Formula  Space group  System  experimental value  Theory  Remark  Electron affinity [eV]
rhombohedral Pb4SnS2Te3 (11-20) surface  R-3m, rhombohedral  4.4 Å film  -  r2SCAN  -  3.38
α-cristobalite SiO2 (001) surface  -  7.0 Å film  SiO2 (amorphous): electron affinity 0.9 eV (298 K)  HSE06  -  4.09
tetragonal Ag4WO4 (001) surface  I4/mmm, tetragonal  9.7 Å film  -  LDA  -  4.29
zinc-blende SiGe (110) surface  -  5.9 Å film, hydrogen-capped  -  BLYP  -  3.05
GeSiO4  P21  (001) surface, 14.1 Å film  -  PBEsol  -  5.23
trigonal LiCuCl2 (11-20) surface  P3m1, trigonal  7.8 Å film  -  PBE  -  2.90
orthorhombic KO3Cl (100) surface  Pnma, orthorhombic  20.7 Å film  -  PBE  -  1.17
monoclinic YBi2SbS6  Cm, monoclinic  two-dimensional structure, 1 layer  -  vdW-DF-C09  doubtful  4.84